Computed values

According to rev-vdW-DF2, SiH3Cl(ads) → SiH3(ads) + Cl(ads) on Si-terminated TaSi2(10-12) at an Cl precoverage of 9.2 nm⁻² (surface cell area 1.53 nm²) (remark: this method missed its lab check on clean surfaces' barriers; the surface itself rearranges; the layer rearranges into a higher form than its reference, and a lower one may exist; an adsorbed state may be short-lived; the layer has a lower arrangement that the search missed; the barrier may be too high, as the path starts above the reactants' lowest state; counts from the reactant's rearranged layer; the top may be too high, as its layer is in a higher form than the reactant's; may include a further rebuilding of the surface; the layer is metastable) has a reverse activation barrier from the separately adsorbed products of 1.54 eV.
According to transition-state theory on rev-vdW-DF2//r2SCAN+rVV10, the etch step (*O)3Si(CH3) + HCl(g) → (*O)2SiCl(CH3) + *OH (HCl breaking the Si-O back bond) on (101) α-cristobalite SiO2 bearing 4.9 CH3 groups bonded to Si per nm² (1.63 nm² surface cell) (remark: r2SCAN+rVV10 missed its lab check on barriers) has a log10 of the rate of crossing the barrier in s⁻¹ (from the gas at 1 Torr, per free site, 25 °C) of -20.1, a log10 of the rate of crossing the barrier in s⁻¹ (from the gas at 1 Torr, per free site, 250 °C) of -10.5, a log10 of the rate of crossing the barrier in s⁻¹ (from the gas at 1 Torr, per free site, 600 °C) of -5.3, a log10 of the rate constant of crossing the barrier in s⁻¹ (from the adsorbed state, 25 °C) of -15.3, a log10 of the rate constant of crossing the barrier in s⁻¹ (from the adsorbed state, 250 °C) of -3.7 and a log10 of the rate constant of crossing the barrier in s⁻¹ (from the adsorbed state, 600 °C) of 2.4.
At the r2SCAN+rVV10 level, a C atom (bonded to H and 2 C, and to Ta of the surface; one of 2 alike) of intact adsorbed HfCp(NMe2)3 on clean Ta(110) (areal coverage of 0.81 per square nanometer) (remark: partly dissociated, with a bond stretched by over 18%) shows a bond length C-H of 1.09 Å, a shortest bond length C-C of 1.44 Å, a longest bond length C-C of 1.49 Å, a bond length C-Ta (to the surface) of 2.28 Å and a height above the adsorbate-free surface's top heavy atom of 2.1 Å.
According to r²SCAN, a pair made of a Cu interstitial defect and Mg substituting for Hf in monoclinic HfO2 (P2_1/c) (in the q = +1 charge state) has a Bader charge of Hf (one atom 4.3 Å from the defect's centre) of 2.67 e, a Bader charge of O (one atom 5.4 Å from the defect's centre) of -1.35 e and a Bader charge of O (one atom 5.7 Å from the defect's centre) of -1.34 e.